crystal, space group, case, functional, remark, result
tetragonal Sc1 Se2 Y1, "P4/mmm, no. 123", -, HSE, -, density of states within about 0.4 eV of the Fermi level 0.510 states/eV per atom
monoclinic Hf10 Pt1 Sb5, "C2, no. 5", "neutral vacant antimony site (next to 10 Hf), 32-atom cell", SCAN+rVV10, -, density of states within about 0.4 eV of the Fermi level 0.715 states/eV per atom
CoPd3Si4, Pm, "Al substituting for Co, 1 in 4", OFR2, -, density of states within about 0.4 eV of the Fermi level 0.302 states/eV per atom
4H hexagonal silver, -, -, r²SCAN, -, density of states within about 0.4 eV of the Fermi level 0.261 states/eV per atom
cubic Bi1 Pd1 Se1, "P2₁3, no. 198", "neutral palladium-on-selenium antisite, 24-atom cell", r²SCAN, -, density of states within about 0.4 eV of the Fermi level 0.391 states/eV per atom
tetragonal Pd3 Ti1, "I4/mmm, no. 139", "neutral vacant palladium site (site 2 of 2), 32-atom cell", HSEsol, -, density of states within about 0.4 eV of the Fermi level 0.375 states/eV per atom
orthorhombic Al5 Ca1 Ni1 Pd1, "Imm2, no. 44", "neutral vacant nickel site, 32-atom cell", r²SCAN, -, density of states within about 0.4 eV of the Fermi level 0.335 states/eV per atom
tetragonal Cr2 Mn1 Pd9, "P4/mmm, no. 123", -, GGA-PBEsol, -, density of states within about 0.4 eV of the Fermi level 1.205 states/eV per atom; spin polarisation near the Fermi level 44.61 %; largest spin moment on one atom 3.884 μB
tetragonal Al1 N2 Ti1, "I4̄2d, no. 122", -, TPSS, -, density of states within about 0.4 eV of the Fermi level 0.520 states/eV per atom
ZrCu7Al5, Cm, "neutral Cu vacancy (site 2 of 3), 26-atom cell", HSE, -, density of states within about 0.4 eV of the Fermi level 0.266 states/eV per atom
monoclinic Sn4 Ti7, "C2/m, no. 12", -, r2SCAN+D3(BJ), -, density of states within about 0.4 eV of the Fermi level 0.940 states/eV per atom
tetragonal As4 Cu1 Hf2, "P4̄m2, no. 115", -, rev-vdW-DF2, -, density of states within about 0.4 eV of the Fermi level 0.229 states/eV per atom
tetragonal In2 P1 Pt8, "P4/mmm, no. 123", "neutral indium-on-platinum antisite (site 3 of 3), 33-atom cell", GGA-PBEsol, -, density of states within about 0.4 eV of the Fermi level 0.311 states/eV per atom
monoclinic Co1 Ni4 Si10, "C2/m, no. 12", -, HSE, -, density of states within about 0.4 eV of the Fermi level 0.166 states/eV per atom
L12 NbRh₃, -, "aluminum atom occupying a rhodium lattice site, 16.7% Al", OFR2, -, density of states within about 0.4 eV of the Fermi level 0.651 states/eV per atom
tetragonal ordered In₀.₅Ga₀.₅Sn, "P4/mmm, no. 123", "thallium atom occupying an indium lattice site, 1 in 8", HSE, "doubtful: the cells may differ in a second way, such as a distortion that only some of them made, so their differences needn't come from the stated change", density of states within about 0.4 eV of the Fermi level 0.434 states/eV per atom
Ta2NbW3Al2, C2, -, GGA-PBEsol, -, density of states within about 0.4 eV of the Fermi level 0.898 states/eV per atom; energy of mixing from Ta3W3Al2 and Nb3W3Al2 in the R32 structure -0.200 meV/atom
HfZrTi3N5, I4mm, "neutral Ti vacancy (site 1 of 3), 50-atom cell", HISS, -, density of states within about 0.4 eV of the Fermi level 0.278 states/eV per atom
hexagonal In2 Mg6 Zn1, "P6̄2m, no. 189", -, LDA, -, density of states within about 0.4 eV of the Fermi level 0.379 states/eV per atom
tetragonal C1 Hf2 N3 Ti2, "P4/mmm, no. 123", "boron atom occupying a carbon lattice site, 1 in 4", LDA, -, density of states within about 0.4 eV of the Fermi level 0.349 states/eV per atom
trigonal C3 N4 Nb4 Ta3, "P3m1, no. 156", -, HSE, -, density of states within about 0.4 eV of the Fermi level 0.351 states/eV per atom
Ti₂GaC MAX phase, "P6₃/mmc, no. 194", "selenium atom occupying a carbon lattice site, 1 in 8", r²SCAN, -, density of states within about 0.4 eV of the Fermi level 0.407 states/eV per atom
Ga2Al2N3P, R3m, "neutral N vacancy (site 3 of 3), 32-atom cell", LDA, -, density of states within about 0.4 eV of the Fermi level 0.168 states/eV per atom
Zr3SnTe8, P63mc, -, HSE, -, density of states within about 0.4 eV of the Fermi level 0.248 states/eV per atom
rhombohedral Bi1 O12 Y6, "R3̄, no. 148", -, AM05, -, density of states within about 0.4 eV of the Fermi level 0.587 states/eV per atom
MgPt2, I41/amd, "Pb substituting for Mg, 1 in 8", HSE, -, density of states within about 0.4 eV of the Fermi level 0.303 states/eV per atom
A15 V₃Au, "Pm3̄n, no. 223", "lutetium atom occupying a gold lattice site, 25% Lu", r²SCAN, -, density of states within about 0.4 eV of the Fermi level 1.232 states/eV per atom
B2 rhodium aluminide, "Pm3̄m, no. 221", "ruthenium atom occupying an aluminum lattice site, 3.12% Ru", WC, -, density of states within about 0.4 eV of the Fermi level 0.382 states/eV per atom
Zr4TiIn5, P4/mmm, -, GGA-PBEsol, -, density of states within about 0.4 eV of the Fermi level 0.707 states/eV per atom
tetragonal Cu4 Ga3 Pt1 Y2, "P4̄m2, no. 115", -, GGA-PBEsol, -, density of states within about 0.4 eV of the Fermi level 0.538 states/eV per atom
tetragonal As2 Fe1 Rh1 Sr1, "I4̄m2, no. 119", -, LDA, -, density of states within about 0.4 eV of the Fermi level 0.568 states/eV per atom
orthorhombic Cu1 Mg1 Y1, "Pbcm, no. 57", "gold atom occupying a magnesium lattice site, 1 in 8", r2SCAN+SOC, -, density of states within about 0.4 eV of the Fermi level 0.629 states/eV per atom